At the r2SCAN+U level, Gd₃CuO₆ (space group P1̄) shows a magnetization M of 0.0 μB/atom.

At the r2SCAN+U level, PbTi2O5 (space group Pmmn) shows a magnetization M of 0.0 μB/atom.

At the r2SCAN+U level, Li3FeO3 (space group Pnma) shows a magnetization M of 0.0 μB/atom.

According to r2SCAN, Gd₂AgTl (space group Fm3̄m) has a magnetization M of 0.0 μB/atom.

At the r2SCAN+rVV10 level, Sb₄SiS₈ (space group F4̄3m) shows a magnetization M of 0.0 μB/atom.

At the r2SCAN level, C14 TiMn₂ shows a magnetization M of 0.0 μB/atom.

According to r2SCAN, Y₅Sb₃ (space group P6₃/mcm) (remark: the magnetic order is undecided) has a magnetization M of 0.2 μB/atom.

At the r2SCAN level, La₃BiO₆ (space group R3̄) shows a magnetization M of 0.0 μB/atom.